Simulation summary

| crystal | space group | system | method | remark | E_surf [J/m²] |
|---|---|---|---|---|---|
| LaCu2P2(1 0 0) slab | I4/mmm, tetragonal | 11.6 Å film | HISS | doubtful: it includes the strain energy of another functional's geometry | 1.16 |
| LaTlSeTe(11-20) slab | R3m, rhombohedral | 4.5 Å film | DFT-PBEsol | - | 0.44 |
| InAl2C | P63/mmc | (10-10) surface, 13.5 Å film | DFT-PBEsol | - | 1.43 |
| Mg2Cd2S3Te | P3m1 | (11-20) surface, 8.4 Å film | vdW-DF2 | doubtful: it includes the strain energy of another functional's geometry | 0.34 |
| YBiSe | P4/nmm | (100) surface, 8.4 Å film | DFT-r2SCAN | - | 0.40 |
| LiReO3(11-20) slab | R3c, rhombohedral | 10.1 Å film | HSE12 | doubtful: it includes the strain energy of another functional's geometry | 0.89 |
| TiAl2(0 1 0) slab | Pmmn, orthorhombic | 3.7 Å film | DFT-r2SCAN | - | 1.64 |
| Au3AgIn5(1 0 0) slab | I-4m2, tetragonal | 6.9 Å film | DFT-HSE06 | doubtful: it includes the strain energy of another functional's geometry | 0.64 |
| ZrSbSe(1 0 0) slab | Immm, orthorhombic | 3.8 Å film | PET-OMAD-S (machine-learned potential) | - | 0.91 |
| AgCu3(1 1 0) slab | P4/mmm, tetragonal | 3.8 Å film | PET-OMAD-S (machine-learned potential) | - | 1.56 |
| La2Rh2Pd(1 0 1) slab | P4/mbm, tetragonal | 6.9 Å film | MS-B86bl | doubtful: it includes the strain energy of another functional's geometry | 0.95 |
| LaYRhCu(1 1 0) slab | F-43m, cubic | 9.9 Å film | DFT-r2SCAN | - | 0.88 |
| WTiSi2(1 0 0) slab | Pmn21, orthorhombic | 7.9 Å film | DFT-r2SCAN | - | 1.98 |
| Cr3Pd2(1 1 0) slab | I4/mmm, tetragonal | 5.9 Å film | r2SCAN+SOC | doubtful | 1.98 |
| Zr2NiS4(0 1 0) slab | Cm, monoclinic | 7.3 Å film | DFT-HSE06 | - | 0.83 |
| Hf2RhZn(1 1 0) slab | P4/mmm, tetragonal | 11.6 Å film | DFT-r2SCAN | - | 1.80 |